DFT results

reaction Ru(cymene)(tmm)* → Ru(cyclo[C(CH(CH3)2)CHCHC(CH2)CHCH])(tmm)* + H* on Ru(0001) precovered with 3.8 NH per nm², 1.59 nm² cell, cymene: p-cymene, tmm: trimethylenemethane; harmonic transition-state theory on rev-vdW-DF2 (remark: this method missed its lab check on clean surfaces' barriers; may be too fast, as any rise to the separated fragments isn't counted); log10 k_fwd (s⁻¹) at 200 °C: 11.5; log10 k_fwd (s⁻¹) at 300 °C: 11.8; log10 k_fwd (s⁻¹) at 400 °C: 12.0
dissociation of adsorbed cyclo[C(CH₂CH₃)(SiH₃)CHCHCHCH] into adsorbed EtCp and SiH₃ on the Co/Si-terminated (110) surface of CoSi₂; harmonic transition-state theory on optB88-vdW//rev-vdW-DF2 (remark: the same calculation in rev-vdW-DF2 missed its lab check on barriers; a lower path, on which other bonds change too, may exist; it probably has a faster way to split); log10 k_fwd (s⁻¹) at 200 °C: -6.8; log10 k_fwd (s⁻¹) at 300 °C: -3.3; log10 k_fwd (s⁻¹) at 400 °C: -0.8; log10 of the backward rate constant in site⁻¹ s⁻¹ at 300 °C and unit coverages: -9.6; log10 of the reactive sticking coefficient at 300 °C: -9.9
Al(CH₃)₂Cl_ads → Al(CH₃)Cl_ads + CH₃_ads on CuAl₂(001) (θ phase, Al termination, 6.8 preadsorbed I/nm²), 1.46 nm² cell; harmonic transition-state theory on r²SCAN+rVV10//rev-vdW-DF2 (remark: the same calculation in rev-vdW-DF2 missed its lab check on clean surfaces' barriers; the saddle has no imaginary mode on a rigid slab; the surface itself rearranges; the layer rearranges into a higher form than its reference, and a lower one may exist; may be too fast, as any rise to the separated fragments isn't counted); log10 k_fwd (s⁻¹) at 200 °C: -3.6; log10 k_fwd (s⁻¹) at 300 °C: -1.1; log10 k_fwd (s⁻¹) at 400 °C: 0.6; log10 of the reactive sticking probability at 300 °C, assuming no blocking by the layer: -12.7
surface reaction HCOOH_ads → HCOO_ads + H_ads on Mo(110) with 2.7 × 10¹⁴ cm⁻² of preadsorbed CH₂CHCH₂, 1.12 nm² cell; harmonic transition-state theory on r²SCAN+rVV10//rev-vdW-DF2 (remark: the same calculation in rev-vdW-DF2 missed its lab check on clean surfaces' barriers; further bonds break past the saddle); log10 k_fwd (s⁻¹) at 200 °C: 10.5; log10 k_fwd (s⁻¹) at 300 °C: 10.9; log10 k_fwd (s⁻¹) at 400 °C: 11.3; log10 of the backward rate constant in site⁻¹ s⁻¹ at 300 °C and unit coverages: -2.4
dissociation of Ir(cyclo[C(CHCH₃)CHCHCHCH])(COD)* into Ir(COD)* and cyclo[C(CHCH₃)CHCHCHCH]* on the Ir(111) surface, cod: 1,5-cyclooctadiene; harmonic transition-state theory on RPBE//rev-vdW-DF2 (remark: an adsorbate's ring lies on the surface, and has nearly left its metal); log10 k_fwd (s⁻¹) at 200 °C: 11.0; log10 k_fwd (s⁻¹) at 300 °C: 11.4; log10 k_fwd (s⁻¹) at 400 °C: 11.8
SiCl2CH3(ads) → SiClCH3(ads) + Cl(ads) on Si-terminated Mo5Si3(110); harmonic transition-state theory on optB88-vdW//rev-vdW-DF2 (remark: the same calculation in rev-vdW-DF2 missed its lab check on barriers); log10 k_fwd (s⁻¹) at 200 °C: 10.0; log10 k_fwd (s⁻¹) at 300 °C: 10.5; log10 k_fwd (s⁻¹) at 400 °C: 10.8; log10 of the backward rate constant in site⁻¹ s⁻¹ at 300 °C and unit coverages: 3.4
reaction Al(CH3)2(Cp)* → Al(CH₃)₂* + (Cp)* on Al/Co-terminated CoAl(110); harmonic transition-state theory on rev-vdW-DF2 (remark: this method missed its lab check on barriers; an adsorbate's ring lies on the surface, and has nearly left its metal; a lower path, on which other bonds change too, may exist; further bonds break past the saddle); log10 k_fwd (s⁻¹) at 200 °C: 11.0; log10 k_fwd (s⁻¹) at 300 °C: 11.3; log10 k_fwd (s⁻¹) at 400 °C: 11.5
CH₃CH(CH₃)NC(CH₂)NC(CH₃)CH₃* → CH₃CH(CH₃)NC(CH₂)NC(CH₂)CH₃* + H* on Al/Cu-terminated η2-CuAl(001) (axes b < c < a); harmonic transition-state theory on optB88-vdW//rev-vdW-DF2 (remark: the same calculation in rev-vdW-DF2 missed its lab check on barriers; the barrier may be far too high, as the path may not begin at the reactant's lowest pose); log10 k_fwd (s⁻¹) at 200 °C: 5.9; log10 k_fwd (s⁻¹) at 300 °C: 7.2; log10 k_fwd (s⁻¹) at 400 °C: 8.1; log10 of the backward rate constant in site⁻¹ s⁻¹ at 300 °C and unit coverages: 2.4